| crystal | symmetry | functional | computed E_g (direct) [eV] |
|---|---|---|---|
| trigonal antimony tritelluride (Sb2Te3) | P-3m1, No. 164 | HSE06+D3 | 0.608 |